Calculated properties

At the LDA level, neutral antisite sulfur on the selenium sublattice (S_Se) in a sheet of SnSSe (24-atom host supercell) shows an electron affinity of 5.45 eV.

At the SCAN+rVV10 level, a (001) film of GaNiO3 (~9 Å slab cut parallel to {0001} of the hexagonal parent structure, with Al occupying the outermost Ga sites) shows an electron affinity of 6.07 eV.

At the r2SCAN+rVV10 level, a sheet of monoclinic Ge2PtSe2Te2 in C2/m (2-layer slab) shows an electron affinity of 4.86 eV.

At the HISS level, the (010) surface of Li3Tl2Br5 in C2/m (8.3 Å film) shows an electron affinity of 2.42 eV.